Calculated properties

MnP-type ZrTe (111)
functional: DFT (r2SCAN)
vacuum work function: 3.07 eV

BaRhPdInPb (P4/nmm), (100) surface
functional: DFT (r2SCAN)
vacuum work function: 3.48 eV

NaNi2Ge2 (I4/mmm), (103) surface, no spin
functional: DFT (r2SCAN)
vacuum work function: 4.11 eV

Ta2V2WMo2As2 (I4/mmm), (001) surface
functional: r²SCAN+rVV10
vacuum work function: 4.78 eV

MgPd$_8$Sb$_2$ (123) (Immm, orthorhombic)
functional: DFT (r2SCAN)
vacuum work function: 4.66 eV

HfMo$_7$ (021) (C2/m, monoclinic)
functional: DFT (r2SCAN)
vacuum work function: 4.18 eV

rhombohedral NiSe (11-20)
functional: DFT (r2SCAN)
vacuum work function: 5.12 eV

Co2NiPt3 (P21/m), (12-1) surface
functional: DFT (r2SCAN)
vacuum work function: 5.05 eV

CsZrTe$_2$ (10-14) (R-3m, rhombohedral)
functional: r²SCAN+rVV10
vacuum work function: 2.83 eV

BaNiP (10-12) (P6$_3$/mmc, hexagonal), non-spin-polarized
functional: DFT (r2SCAN)
vacuum work function: 2.81 eV

Ru$_2$NbGe (112) (I4/mmm, tetragonal)
functional: DFT (r2SCAN)
vacuum work function: 4.31 eV

YCo$_3$B$_2$ (11-22) (P6/mmm, hexagonal)
functional: DFT (r2SCAN)
vacuum work function: 3.84 eV

Zr$_5$Ge$_3$O (10-12) (P6$_3$/mcm, hexagonal)
functional: DFT (PBEsol)
vacuum work function: 3.83 eV

La2Ni2Ga (Immm), (010) surface, no spin
functional: DFT (r2SCAN)
vacuum work function: 3.51 eV

AlTi$_6$O$_3$ (10-12) (P6$_3$/mmc, hexagonal)
functional: DFT (r2SCAN)
vacuum work function: 3.68 eV

Zr3Al (Pm-3n), (221) surface
functional: DFT (r2SCAN)
vacuum work function: 3.58 eV

Y$_4$GaZrS$_4$ (310) (I4/m, tetragonal)
functional: DFT (PBEsol)
vacuum work function: 2.99 eV

Ti$_3$AlGeSi$_4$ (118) (I4$_1$/amd, tetragonal)
functional: DFT (r2SCAN)
vacuum work function: 4.28 eV

FeCo$_2$B (011) (Pnma, orthorhombic)
functional: DFT (r2SCAN)
vacuum work function: 4.45 eV

CoTe$_3$ (100) (Pnnm, orthorhombic), non-spin-polarized
functional: r²SCAN+rVV10
vacuum work function: 4.67 eV

La$_3$BC$_2$N (201) (Cmcm, orthorhombic)
functional: DFT (PBEsol)
vacuum work function: 2.17 eV

ReCo8 (I4/mmm), (211) surface
functional: DFT (r2SCAN)
vacuum work function: 4.65 eV

ordered NiGe$_{0.75}$Si$_{0.25}$ (102) (P2$_1$/m, monoclinic), non-spin-polarized
functional: r²SCAN+rVV10
vacuum work function: 5.03 eV

WRu$_3$ (10-13) (P6$_3$/mmc, hexagonal)
functional: DFT (r2SCAN)
vacuum work function: 4.47 eV